First-principles data

Crystal & Symmetry & Functional & ΔHf [eV/atom] \\
\hline
BPS₄ & I222, #23 & optB86b-vdW & -0.30 \\
MoNbO₅Cl & Pm, #6 & r2SCAN+rVV10 & -2.29 \\
PdH & P6₃/mmc, #194 & r2SCAN+rVV10 & -0.06 \\
CaTe₂O₅ & Fmm2, #42 & r2SCAN+rVV10 & -1.68 \\
Pb₂SrO₃ & P2₁3, #198 & r2SCAN & -1.67 \\
Mo₃LiRbO₁₀ & Pmma, #51 & r2SCAN & -2.18 \\
Hg₂MgSe₂S & Cmc2₁, #36 & PBE & -0.57 \\
Ga₃AlSn₄O₁₆B₄ & P-1, #2 & r2SCAN & -2.16 \\
CaLiSb & Pnma, #62 & optB86b-vdW & -1.00 \\
Nb7Pt & F4132 & r2SCAN & -0.25 \\
CeCoIrSi2 & I-4m2 & r2SCAN & -0.91 \\
YSeF & Pnma, #62 & r2SCAN+D4 & -3.23 \\
CdTi₂MgC & P3m1, #156 & PBEsol & -0.49 \\
SnK₂H₂S₃ & P1, #1 & r2SCAN & -0.77 \\
perovskite MgKF₃ & Pm-3m, #221 & r2SCAN+rVV10 & -3.62 \\
NiW₃B₃ & Cmcm, #63 & r2SCAN & -0.44 \\
Sc3TcAg2 & P4/mmm & r2SCAN & -0.28 \\
CaS₂C₂N₂ & Pm, #6 & r2SCAN & -0.48 \\
Nb₂PbCCl₂ & P-3m1, #164 & r2SCAN+rVV10 & -0.95 \\
Au₃CuS₂ & R-3m, #166 & r2SCAN+rVV10 & -0.05 \\
LaSr₂F₇ & I4, #79 & r2SCAN & -4.33 \\
beta-HfNI & - & r2SCAN+D4 & -1.64 \\
L-SbOF & - & r2SCAN+rVV10 & -1.91 \\
NbGeSb & P4/nmm, #129 & r2SCAN+rVV10 & -0.41 \\
CuSr₂O₂Br & R-3m, #166 & optB86b-vdW & -2.21 \\
Li5CuI3Br3 & Cm & r2SCAN+D4 & -1.31 \\
Zn₂LiCl₅ & P2₁, #4 & r2SCAN+rVV10 & -1.57 \\
BiYPbSe₄ & P2/m, #10 & r2SCAN & -1.09 \\
CuTi2N3 & R-3m & r2SCAN & -1.25 \\
SnCs₂H₂Cl₄ & C2/m, #12 & r2SCAN+rVV10 & -1.40 \\
BeN₆ & P4₂/m, #84 & r2SCAN+rVV10 & 0.14 \\
MgCaSi & F-43m, #216 & r2SCAN+rVV10 & -0.41 \\